We ran r2SCAN on rhombohedral ErNb3C4 (R-3m) and found that its relative spread of the superconducting gap Δk across the Fermi surface in r2SCAN is 35 %, its clean-limit coherence length (r2SCAN) is 22 nm, its intrinsic London penetration depth calculated with r²SCAN is 65 nm, its λep⟨(ħω)²⟩ with the r²SCAN functional is 1356 meV², its Allen-Dynes logarithmic average frequency ωln calculated with the r2SCAN functional is 24.9 meV and its depairing current density Jd of the defect-free crystal is 110 MA/cm².
We ran r2SCAN on orthorhombic CaMg2Ag (Cmcm) and found that its total magnetic moment per atom is 0.00 Bohr magnetons per atom.
When inverse perovskite Sc3AlN is calculated with r2SCAN with the coupling to phonons, the electronic heat capacity coefficient γel (r2SCAN functional) is 6.92 mJ/(mol K²).
We ran r2SCAN on LiGaTiS4 (I-4) and found that its total magnetic moment per atom is 0.00 Bohr magnetons per atom.
When orthorhombic BaBiO2I (Cmcm) is calculated with r2SCAN, the formation energy is -2.02 eV atom⁻¹.
When rhombohedral InSiTe3 (R-3) is calculated with rev-vdW-DF2, the crystallographic density Dx is 5.59 g/cm³ and the E_hull (compound itself excluded from the hull) is -49 meV/atom.
We ran r2SCAN on monoclinic NbO2(ClO2) (Cc) and found that its high-frequency relative permittivity is 4.28.
We ran HSE06 on orthorhombic ThSe2 (Amm2) and found that its calculated band-gap energy is 0.87 eV.
When trigonal BaCdAsH (P3m1) is calculated with HSE06, the calculated smallest direct gap is 1.69 eV.
When orthorhombic Nb3Ru5 (Cmmm) is calculated with PBE, the formation energy is -0.22 eV atom⁻¹.
When K2In2Al3F13 (P-1) is calculated with r2SCAN+rVV10, the formation energy is -3.36 eV atom⁻¹.
We ran HSE06 on NaZnP (P4/nmm) and found that its total magnetic moment per atom is 0.00 Bohr magnetons per atom.
We ran r2SCAN on cubic Mg2RhSb (Fm-3m) and found that its formation energy is -0.23 eV atom⁻¹.
When SnClF (Pnma) is calculated with HSE06, the calculated smallest direct gap is 4.45 eV.
When Fe3C (P6322) is calculated with r2SCAN, the crystallographic density Dx is 7.33 g/cm³, the E_hull (compound itself excluded from the hull) is 149 meV/atom, the crystal binding energy relative to isolated atoms is 5.25 eV atom⁻¹ and the density of states at the Fermi energy is 0.57 per eV per atom. When Fe3C (Pnma) is measured, the density is 7.69 g/cm³ (X-ray).
When tetragonal CuGaGe2P4 (I-4) is calculated with r2SCAN, the total magnetic moment per atom is 0.00 Bohr magnetons per atom.
When orthorhombic KZrSnF7 (Cmcm) is calculated with r2SCAN+rVV10 (remark: without LO-TO splitting), the ω_max(Γ) is 577 cm^-1.
We ran HSE06 on monoclinic TeCl2 (C2) and found that its calculated smallest direct gap is 0.90 eV.
We ran HSE06 with spin-orbit coupling on Ga(NH3)I3 (R3) and found that its fraction of the CBM spin texture along a single axis (HSE06) is 50 %, its HSE06 spin-splitting energy ΔE at the CBM is 0.000 meV, its HSE06 band gap including spin-orbit coupling is 3.27 eV, its single-axis spin fraction at the valence band edge in HSE06 is 49 %, its HSE06 spin-splitting energy ΔE at the VBM is 75 meV and its Rashba parameter at the conduction band minimum (HSE06) is 0.07 eV Å.
When orthorhombic ZnSeS2 (Ama2) is calculated with HSE06, the calculated smallest direct gap is 1.88 eV.
We ran r2SCAN on rhombohedral SrIr2Al (R-3m) and found that its volume is 18.4 Å^3/atom.
We ran r2SCAN+rVV10 on orthorhombic NaBi(IO3)4 (P2_12_12) and found that its crystallographic density Dx is 5.90 g/cm³ and its crystal binding energy relative to isolated atoms is 3.14 eV atom⁻¹.
When Cs3CuTiS4 (P2/c) is calculated with r2SCAN, the volume is 34.7 Å^3/atom.
We ran r2SCAN on SnO (P21/c) and found that its formation energy is -1.36 eV atom⁻¹. In the lab, SnO (P4/nmm) shows a formation enthalpy of -286.8 kJ/mol.
We ran r2SCAN on tetragonal Li2SrGeO4 (I-42m) and found that its calculated smallest direct gap is 5.08 eV.
We ran r2SCAN+rVV10 on monoclinic ordered In0.5Ga0.5S (C2/c) and found that its crystallographic density Dx is 4.35 g/cm³ and its crystal binding energy relative to isolated atoms is 3.62 eV atom⁻¹.
We ran r2SCAN+rVV10 on tetragonal BaNH (P4/nmm) and found that its volume is 15.3 Å^3/atom.
When rhombohedral Pb3GeTe4 (R3m) is calculated with r2SCAN+rVV10, the hole effective mass in the heaviest direction is 0.47 m_0, the energy separation between the highest and second-highest valence bands at the VBM k-point is 0.10 eV, the smallest splitting between the lowest and next conduction bands near the conduction band minimum is 0.11 eV, the minimum splitting between the top two valence bands near the VBM is 0.07 eV and the p-type Fermi surface complexity factor Nv*K* is 1.7.
We ran r2SCAN+rVV10 on monoclinic Rb2GeIBr3 (Cm) and found that its crystallographic density Dx is 3.87 g/cm³ and its crystal binding energy relative to isolated atoms is 2.99 eV atom⁻¹.
We ran r2SCAN+rVV10 on tetragonal LiFeS2 (I-42d) and found that its crystallographic density Dx is 2.71 g/cm³, its E_hull (compound itself excluded from the hull) is -18 meV/atom and its crystal binding energy relative to isolated atoms is 4.11 eV atom⁻¹.
We ran HSE06 on orthorhombic Bi2SiO5 (Cmcm) and found that its calculated smallest direct gap is 4.05 eV.
When cubic ZnPo (F-43m) is calculated with HSE06, the calculated smallest direct gap is 0.54 eV.